First-principles data

| compound | space group | functional | remark | result |
|---|---|---|---|---|
| TiVZn6 | Fm-3m | r2SCAN | - | largest atomic moment 1.81 μB; magnetisation 0.00 T; size of the spin polarisation at Fermi level 0.00 %; lead of parallel spins over the best other order -89 meV per magnetic atom |
| Cr2P | Pnnm | r2SCAN | the magnetic order is undecided | largest atomic moment 2.86 μB; magnetisation 0.12 T; size of the spin polarisation at Fermi level 25 % |
| HMnN | P4/nmm | r2SCAN+rVV10 | - | largest atomic moment 3.56 μB; magnetisation 0.00 T; lead of parallel spins over the best other order -666 meV per magnetic atom |
| CrF7Re | C2221 | r2SCAN+U+rVV10 | - | largest atomic moment 2.44 μB; magnetisation 0.00 T; lead of parallel spins over the best other order -15.3 meV per magnetic atom |
| BaC2Co2 | P4/mbm | r2SCAN | - | largest atomic moment 0.53 μB; magnetisation 0.00 T; size of the spin polarisation at Fermi level 0.00 %; lead of parallel spins over the best other order -23.2 meV per magnetic atom |
| Sr2Gd2O5 | R3m | r2SCAN | - | largest atomic moment 6.88 μB; magnetisation 0.00 T; lead of parallel spins over the best other order -2 meV per magnetic atom |
| Hg5NiPd6 | P4/nmm | r2SCAN | the magnetic order is undecided | largest atomic moment 0.86 μB; magnetisation 0.05 T; size of the spin polarisation at Fermi level 28 %; lead of parallel spins over the best other order 0.0 meV per magnetic atom |
| Mn5PtRh4 | R-3m | r2SCAN | - | largest atomic moment 3.92 μB; magnetisation 0.00 T; size of the spin polarisation at Fermi level 0.00 %; lead of parallel spins over the best other order -24 meV per magnetic atom |
| CCuF6 | P21 | r2SCAN+rVV10 | - | largest atomic moment 0.73 μB; magnetisation 0.00 T; lead of parallel spins over the best other order -25 meV per magnetic atom |
| O5Ru2 | C2/c | r2SCAN | - | largest atomic moment 0.96 μB; magnetisation 0.00 T; size of the spin polarisation at Fermi level 0.00 %; lead of parallel spins over the best other order -105 meV per magnetic atom |
| Cr2S5Y2 | Pna21 | r2SCAN+rVV10 | - | largest atomic moment 3.34 μB; magnetisation 0.00 T; lead of parallel spins over the best other order -34 meV per magnetic atom |
| IrO7V2 | C2/c | HSE06+D3 | - | largest atomic moment 0.45 μB; magnetisation 0.12 T |